Simulation summary

Formula  Case  Functional  Remark  ⁷³Ge Fermi contact hyperfine interaction [MHz]  Anisotropic ⁷³Ge hyperfine coupling constant b (A∥ = a + 2b) [MHz]
germanium  copper on a lattice site, at the measured lattice, charge -2, spin 1/2, about Cs symmetry, nucleus: Ge with 1 Cu at 2.35 Å and 3 Ge at 2.44 to 2.46 Å, with the most spin  DD-PBE0 on HSE06 geometries  probably depends on the cell's size; sensitive to the k-mesh; the isotropic part lacks core polarization  -67.3  -7.47
argutite (germanium dioxide)  fluorine dopant on an oxygen site next to a nitrogen dopant on an oxygen site, charge +1, spin 1/2, about C2v symmetry, nucleus: Ge with 5 O at 1.86 to 1.88 Å and 1 N at 1.97 Å, 1.97 Å from the atom with the most spin  r²SCAN on HSE06 geometries  the isotropic part lacks core polarization  12.0  0.47